{"formula": "c-In₂O₃", "case": "vacancy on the In sublattice adjacent to a N atom occupying an O lattice site, charge-state-specific ground-state geometry", "xc": "r²SCAN", "remark": "its two charges lie on unlike sites or axes; not checked against measurements", "ε(4+/2+) − E_v [eV]": 0.15, "rate of change with pressure of E_T − E_V for the (+4/+2) level [meV/GPa]": -29, "d(E_C − E_T)/dp, +4/+2 level [meV/GPa]": 62}
{"formula": "a-HfO₂ with OH coverage of 6.7 nm⁻²", "case": "surface O atom (bonded to H and 3 Hf; 2.5 Å below the adsorbate-free surface's top heavy atom) beside reacted HCOOH (split into CHO2 (on Hf) and H (on O)), θ = 0.84 nm⁻²", "xc": "r2SCAN ΔSCF on r2SCAN+rVV10 geometries", "remark": "its lab check passed, but had no case like this; one small patch, and a learned potential made the glass; other products may be lower", "E_B(O 1s) (adsorbate-free surface E_vac = 0, calibrated to one experimental line) [eV]": 536.78, "O 1s relative binding energy (substrate line set to zero) [eV]": 2.44, "O 1s BE shift from the substrate line (initial-state part only) [eV]": 1.55, "O 1s XPS shift due to final-state effects, measured from the substrate's own peak [eV]": 0.89}
{"formula": "In–N bond cleavage in In(OH)F(H₂O)-NHIn(OH)₂(H₂O) (a cluster model of InN) by HCl in aqueous solution", "case": "3 additional explicit water molecules, 1 M preassociated etchant, incoming ligand binds to the metal first", "xc": "B3LYP-D4/C-PCM", "remark": "this method missed its lab check; the metal has fewer neighbors than in many solids, so may react far more easily than its film; the metal may hold too few waters; ωB97M-V's barriers on metals are below measured ones; forms with a further bridge, which can be much lower, were left out", "Gibbs free energy increase at 25 °C between the two points that define the ωB97M-V barrier [kJ/mol]": 68.1}
{"formula": "amorphous Al2O3 with 7.2 OH per nm², carrying the product of MoCl5 → MoCl4* + Cl* (with one of the surface's O pulled off it and onto the Mo in the product's settled form, so that the unit has no bond to the surface)", "case": "H2 adsorbed, supercell area of 1.11 nm²", "xc": "r2SCAN+rVV10", "remark": "one patch of a glass that a learned potential made; the precursor's own reaction is doubtful; the slab has a lower form", "closest approach of the molecule's H to any surface Cl atom [Å]": 3.18, "net Bader charge on the adsorbed molecule [e]": 0.00}
{"formula": "LiSr₂Ge₃", "sg": "Fmmm", "case": "structure optimized with r2SCAN, axes chosen so that c > b > a", "xc": "HSE", "ρλ along the a axis at constant λ [×10⁻¹⁶ Ω m²]": 59.7, "b-axis ρ₀λ figure of merit in the constant-mean-free-path approximation [×10⁻¹⁶ Ω m²]": 155, "c-axis ρ₀λ figure of merit in the constant-mean-free-path approximation [×10⁻¹⁶ Ω m²]": 98.3, "resistivity scaling figure of merit ρλ (constant-λ approximation, from orientation-averaged σ) [×10⁻¹⁶ Ω m²]": 89.9}
{"formula": "added Ru atom in a-Si₄O₅N₂", "case": "ground-state site in each structural model, averaged over models", "xc": "HSE06 on r2SCAN geometries", "remark": "not checked against measurements; a learned potential made the glass; inside a band", "ε(3+/2+) − E_v [eV]": -0.12}
{"formula": "the gas-phase dissociative ionization e⁻ + CF3OCF3 → CF3O⁺ (much stretched) + CF3 + 2 e⁻", "case": "parent molecule: bis(trifluoromethyl) ether", "xc": "CCSD(T)//ωB97X-D3(BJ)", "remark": "DFT may falsely share the charge between the ion's pieces", "thermochemical threshold at 0 K [eV]": 17.41}
{"formula": "slab model of the orthorhombic Pca21 Hf₀.₅Zr₀.₅O₂ (010) surface (free-standing, 6 cation layers)", "case": "polar axis along c, alternating Hf and Zr planes, 3 H₂O adsorbed per 27 Å² surface cell on each side", "xc": "HSE06 on r2SCAN+rVV10 geometries", "remark": "not checked against measurements", "formation energy relative to monoclinic P21/c bulk and gas-phase H₂O at 0 K [meV per cation]": -9.3, "bulk energy of the parent phase with respect to monoclinic P21/c bulk [meV per cation]": 66.5}
{"formula": "NbAl₃", "sg": "I4/mmm", "case": "(001) cleavage, D0₂₂ phase", "xc": "r²SCAN", "remark": "this method missed its lab check; may depend on the slab's thickness; leaves out plastic flow and lattice trapping", "Griffith fracture toughness K_Ic (min. over crack front orientations) [MPa m^0.5]": 1.12, "maximum Griffith mode-I fracture toughness over crack-front directions [MPa m^0.5]": 1.13}
{"formula": "a-In-Zn-O (cation ratio In:Zn = 5:1)", "case": "102 O atoms, melt-quench model no. 2, without defects", "xc": "HSE06 on r2SCAN geometries", "remark": "such values missed their lab check; a learned potential made the glass", "overall mean magnitude of the ¹⁷O NMR quadrupolar coupling C_Q [MHz]": 3.17, "average absolute nuclear quadrupole coupling constant (C_Q) of ¹⁷O for the 30 sites with 3-fold metal coordination [MHz]": 4.75, "average absolute nuclear quadrupole coupling constant (C_Q) of ¹⁷O for the 71 sites with 4-fold metal coordination [MHz]": 2.54}
{"formula": "clean molybdenum (110) surface", "case": "H2O adsorbed on a full inhibitor layer of butanal (bound by butanal → C4H7O* + ½ H2; 5.9 per nm²), supercell area of 1.54 nm²", "xc": "rev-vdW-DF2//r2SCAN+rVV10", "remark": "r2SCAN+rVV10 missed its lab check on layers' densities and losses; the reference surface relaxed to a lower form", "E_ads of the molecule (negative = bound) [eV]": -0.07}
{"formula": "Cu₂Al₃", "sg": "P3̄m1", "case": "Cu antisite on the Al site, Al (1a) site", "xc": "RPBE + defect scattering theory", "remark": "not checked against measurements", "average residual resistivity per at.% over crystal directions, dilute limit [μΩ cm per at.%]": 3.66}
{"formula": "an adlayer of hfac on Cu(111)", "case": "1.41 nm² cell, hfac: hexafluoroacetylacetonate", "xc": "rev-vdW-DF2", "remark": "not checked against measurements; a forced packing, past saturation", "average formation energy per adsorbate at a coverage of 4.3 nm⁻², relative to gas-phase H₂O, CH₄, HF and H₂ [eV]": 10.21}
{"formula": "4H-SiC", "sg": "P63mc", "case": "Er on C's site, 4H polytype, quasi-cubic (k) C site, charge +2, 1 unpaired electron, Er relaxed off the site, no free-carrier scattering, 1e20 defects/cm³", "xc": "PBEsol (partly with r2SCAN force constants) + T-matrix and Boltzmann transport", "remark": "the same calculation in r2SCAN missed its lab check on dopants that give free carriers; the defect's scattering is probably a little low; leaves out scattering by the defect's spin or reorientation; from a small supercell, whose images affect the defect strongly", "lattice thermal conductivity perpendicular to the c axis at 300 K [W/(m·K)]": 76.1, "phonon thermal conductivity parallel to the c-axis at T = 300 K [W/(m·K)]": 82.1}
{"formula": "bare W(110)", "case": "(cyclopentadienyl)tris(dimethylamido)hafnium adsorbed on a full inhibitor layer of iodoethane (bound by EtI → C2H4* + I* + ½ H2; 2.7 per nm²), 1.48 nm² cell", "xc": "optB88-vdW//r2SCAN+rVV10", "remark": "not checked against measurements", "E_ads of the molecule (negative = bound) [eV]": -0.92}
{"formula": "an antiparallel bilayer of CdBr2 on InSe in AbbA BaC stacking", "case": "sites lettered from the bottom, anions in capitals, strained to a common lattice", "xc": "optB86b-vdW", "remark": "not checked against measurements", "Δφ (electrostatic potential in vacuum, above minus below) [mV]": 60.4, "ω_shear (rigid layers) [cm-1]": 12.5, "interlayer breathing mode frequency in the rigid-layer approximation [cm-1]": 25.1}
{"formula": "H/Si(110) (1 ML, one H on each top Si)", "case": "surface Si atom (bonded to 3 Si, and to F of the adsorbate; level with the adsorbate-free surface's top heavy atom; one of 2 alike) beside reacted XeF2 (split into Xe (with no bond to the surface) and 2 × F (on Si)), θ = 0.80 nm⁻²", "xc": "HSE06 ΔSCF on r2SCAN+rVV10 geometries", "remark": "its lab check passed, but had no case like this; other products may be lower", "E_B(Si 2p3/2) (adsorbate-free surface E_vac = 0, calibrated to one experimental line) [eV]": 105.09, "Si 2p3/2 relative binding energy (substrate line set to zero) [eV]": 1.13}
{"formula": "TiSi₂", "sg": "Fddd", "case": "V_Si–Br complex", "xc": "PBEsol on rescaled r2SCAN geometries", "remark": "not checked against measurements", "log₁₀(N_vac/N_host) for a trapped Br fraction of 0.5 at T = 100 °C": -71.5, "log₁₀(N_vac/N_host) for a trapped Br fraction of 0.5 at T = 400 °C": -39.7, "log₁₀(N_vac/N_host) for a trapped Br fraction of 0.5 at T = 800 °C": -24.9}
{"formula": "GaN (wurtzite), Zn content 8.33% and Si content 8.33% of cation sites", "case": "(0001) film, +2% biaxial strain, one Ga₄₀Zn₄Si₄N₄₈ SQS, single-domain", "xc": "r2SCAN+rVV10", "frozen-ion piezoelectric stress coefficient e33 [C/m2]": -0.78, "internal-strain term of e33 [C/m2]": 1.78, "elastic stiffness coefficient C33, clamped-ion contribution [GPa]": 440}
{"formula": "YNiGa₂", "sg": "Cmcm", "case": "after r2SCAN structural relaxation, unit cell with a < c < b", "xc": "HSE06 + Boltzmann transport with a constant relaxation time", "remark": "the same calculation in r2SCAN missed its lab check on Hall coefficients for a constant mean free path; so anisotropic that a polycrystal's value can lie far from the mean", "ordinary low-field Hall coefficient R_H for B ∥ a at 295 K (negative for electrons) [×10⁻¹⁰ m³/C]": 0.752, "normal Hall coefficient at 295 K (low field along b, negative for n-type conduction) [×10⁻¹⁰ m³/C]": 3.70, "normal Hall coefficient at 295 K in a weak magnetic field parallel to c (negative for n-type conduction) [×10⁻¹⁰ m³/C]": 3.82, "direction-averaged initial slope dρ_H/dB of the ordinary Hall resistivity at 295 K (negative if electron-like) [×10⁻¹⁰ m³/C]": 2.76}
{"formula": "TiO₂ in the rutile structure with Ti partially replaced by Al and Sb (4 and 4, respectively, in 8 formula units)", "case": "lowest arrangement found, stress-free, space group P-421m, the ideal rutile cell's axes a ≤ b, single domain at 0 K and fixed strain", "xc": "r2SCAN+rVV10 with PBEsol's Born charges and ε∞", "remark": "this method missed its lab check; undoped rutile TiO2 comes out much too soft", "ε_r along b between E = −1 and +1 MV/cm": 11.4, "ΔP_b from 0 to 1 MV/cm (E ∥ b) [μC/cm2]": 0.92, "ESD at 1 MV/cm along b [J/cm³]": 0.46}
{"formula": "clean iridium (111) surface", "case": "reaction SiMe3(NMe2) → SiMe3* + NMe2* (SiMe3(NMe2) = (dimethylamino)trimethylsilane), 1.02 nm² slab cell, gas phase at 10 Pa", "xc": "transition-state theory on r2SCAN+rVV10", "remark": "this method missed its lab check on sticking probabilities; a structure isn't fully relaxed; with estimated vibrations", "log10 of the pre-exponential factor for the reaction from the adsorbed state in s⁻¹ at 250 °C": 11.6, "log k (base 10, k in s⁻¹) for the surface reaction from the adsorbed state at 250 °C": 1.7}
{"formula": "bare NiSi (010) substrate (Pnma axes, b < a, c)", "case": "F atom (bonded to Si of the surface) of adsorbed atomic F, θ = 0.89 nm⁻²", "xc": "PBEsol ΔSCF on r2SCAN+rVV10 geometries", "remark": "not checked against measurements; the thin slab distorts; the surface is metastable, as it has a lower form", "ΔBE(F 1s) vs. F bonded to H in HF(g) (adsorbate-free surface work function Φ added) [eV]": -4.48}
{"formula": "a-In–Ga–Zn–O with cation ratio In:Ga:Zn = 4:1:1", "case": "O atom (bonded to 3 In; 3.18 Å from the defect) at an O vacancy (charge +2; the missing O was bonded to 3 In and 1 Zn; nearest metals Zn at 2.1 Å, In at 2.4 Å, In at 2.7 Å, In at 2.8 Å and Ga at 3.2 Å)", "xc": "HSE06 on r2SCAN geometries", "remark": "such values missed their lab check; a learned potential made the glass; includes a lasting rearrangement of the glass", "¹⁷O quadrupole coupling constant (C_Q) [MHz]": 6.24}
{"formula": "H2O adsorbed on amorphous SiO2 with 4.1 Si-CH3 per nm²", "case": "coverage 0.69 per nm², intact", "xc": "HSE06-D3//r2SCAN+rVV10", "remark": "not checked against measurements; one small patch, and a learned potential made the glass", "E_ad (negative values indicate attraction to the surface) [eV]": -0.41}
{"formula": "gas-phase silylation Ir(acac)(CO)2 + SiHCl3 → Ir(SiCl3)(CO)2 + Hacac", "case": "Hacac: acetylacetone (enol), acac: acetylacetonate", "xc": "ωB97M-V//ωB97X-D3(BJ)", "remark": "not checked against measurements", "singlet TS enthalpy at 298 K with respect to the isolated reactants (step 1 of 2) [kJ/mol]": 52.6}
{"formula": "CH₃F on clean RuAl(110)", "case": "molecularly adsorbed at 1.00 per nm²", "xc": "vdW-DF2", "remark": "the same calculation in r2SCAN+rVV10 missed its lab check", "E_ad (negative values indicate attraction to the surface) [eV]": -0.25}
{"formula": "CH₃I* → CH₃* + I* on the Si-terminated TaSi₂(101̄2) surface", "xc": "optB88-vdW//rev-vdW-DF2", "remark": "not checked against measurements; the surface itself rearranges", "ΔE_r (each adsorbed species calculated separately) [eV]": -1.66}
{"formula": "reaction AlH(Cp)* → AlH* + (Cp)* on Al-terminated γ-TiAl(110)", "xc": "rev-vdW-DF2", "remark": "this method missed its lab check", "intrinsic activation energy of the surface step, from the adsorbed reactant [eV]": 0.49}
{"formula": "gaseous WH3⁻", "case": "quintet, anion of: tungsten trihydride", "xc": "ωB97X-D3(BJ)", "vibrational wavenumber in the harmonic approximation (mode 1 out of 6, lowest first) [cm-1]": 313, "vibrational wavenumber in the harmonic approximation (mode 2 out of 6, lowest first) [cm-1]": 349, "vibrational wavenumber in the harmonic approximation (mode 3 out of 6, lowest first) [cm-1]": 578, "vibrational wavenumber in the harmonic approximation (mode 4 out of 6, lowest first) [cm-1]": 1431, "vibrational wavenumber in the harmonic approximation (mode 5 out of 6, lowest first) [cm-1]": 1615, "vibrational wavenumber in the harmonic approximation (mode 6 out of 6, lowest first) [cm-1]": 1706}
{"formula": "LaCoSi₃", "sg": "I4mm", "case": "r²SCAN geometry", "xc": "LAK + Boltzmann transport with a constant mean free path", "remark": "the same calculation in r2SCAN missed its lab check", "1/(e·abs(mean R_H)) at 295 K [×10²² cm⁻³]": 6.55, "Hall mobility per nm of mean free path at 295 K [cm2/V·s]": 0.529}
{"formula": "dissociative electron capture by gaseous VO(NH₂)₂ to form the VO(NH₂)⁻ anion and neutral NH₂", "xc": "CCSD(T)//ωB97X-D3(BJ)", "remark": "not checked against measurements; some of this molecule's thresholds have a large triples correction", "thermochemical threshold at 0 K [eV]": 3.05}